Simulation summary

When the reaction MoCp(CO)2(NO)* → Mo(cyclo[CCHCHCHCH])(CO)2(NO)* + H* on Mo(110) precovered with 1.1 (Cp) per nm² (1.75 nm² cell) is calculated with optB88-vdW//rev-vdW-DF2 (remark: the same calculation in rev-vdW-DF2 missed its lab check on clean surfaces' barriers; it may split as it lands; the barrier may be too high, as the path starts above the reactants' lowest state), the activation barrier from the adsorbed reactant is 2.25 eV.
When CH2CH(CH2)O* → CH2CHCH2* + O* on Ir(111) is calculated with rev-vdW-DF2 (remark: this method missed its lab check), the activation barrier from the adsorbed reactant is 1.11 eV.
When the reaction RhO(Cp)* → RhO* + (Cp)* on Rh(111) is calculated with r2SCAN+rVV10//rev-vdW-DF2 (remark: the same calculation in rev-vdW-DF2 missed its lab check; DFT didn't follow the whole path; the slab's lower magnetic state isn't used), the activation barrier from the adsorbed reactant is 0.89 eV.
We ran optB88-vdW//rev-vdW-DF2 on BH* dissociation to B* and H* on the Ru(10-11) surface (remark: the same calculation in rev-vdW-DF2 missed its lab check) and found that its activation barrier from the adsorbed reactant is 0.19 eV.
When bond cleavage in MoO2(NH2)Cl2* yielding MoO2(NH2)Cl* and Cl* on the Mo/N-terminated (001) facet of β-phase Mo2N is calculated with r2SCAN+rVV10//rev-vdW-DF2 (remark: the same calculation in rev-vdW-DF2 missed its lab check), the activation barrier from the adsorbed reactant is 0.08 eV.